First-principles data

| Crystal | Symmetry | System | Method | Remark | Result |
|---|---|---|---|---|---|
| RhSbS3 | - | sheet | r2SCAN | - | unit-cell edge length a 3.647 Å; lattice parameter b 6.359 Å; distance between the outermost atomic planes 6.115 Å |
| monoclinic CsTaAs2O8 | C2/m | - | HSE06 | - | theoretical density 4.398 g/cm3; average nearest-neighbor distance 1.822 Å; unit-cell edge length a 8.968 Å; lattice parameter b 5.460 Å; c 9.141 Å; conventional-cell β 93.31 degrees |
| Ta5TiWCo5 | Cm | - | PBEsol | not the ground state | total magnetic moment per atom 0.5 Bohr magnetons per atom |
| WMo3S7Te | Pm | neutral Te interstitial, 24-atom cell, from the pure elements | r²SCAN+D3(BJ)-ATM | doubtful: the cells may differ in a second way, such as a distortion that only some of them made, so their differences needn't come from the stated change | defect formation enthalpy ΔH_f 2.8 eV |
| tetragonal HfRu2Si2(100) surface | I4/mmm | film 6.1 angstroms in thickness | WC | doubtful: it includes the strain energy of another functional's geometry | surface energy γ 2.6 J/m2 |
| Hf3Al2 | P42/mnm | (100) surface, 3.7 Å film | r²SCAN+SOC | - | work function Φ 4.0 eV |
| rhombohedral Fe3Co3Ni | R3m | - | MEAM (force field) | - | mean atomic volume 11 Å3/atom |
| cubic Rb3TeF | Pm-3m | - | r2SCAN | - | unit-cell edge length a 5.523 Å |
| monoclinic BeP2(001) surface | C2/c | film 7.5 angstroms in thickness | r2SCAN | - | valence band maximum below the vacuum level 4.5 eV |
| tetragonal Zr3TiN4 | I4/mmm | - | PBEsol | - | DOS within ~0.2 eV of E_F 0.368 states/eV per atom |
| H3OBr | R3m | sheet, 2 layers | HSEsol | doubtful | valence band maximum below the vacuum level 8.5 eV |
| trigonal CoAl5 | P-3m1 | - | rVV10 | - | DOS within ~0.4 eV of E_F 0.520 states/eV per atom; spin polarization near E_F -15.41 %; highest spin moment of any atom 0.631 μ_B |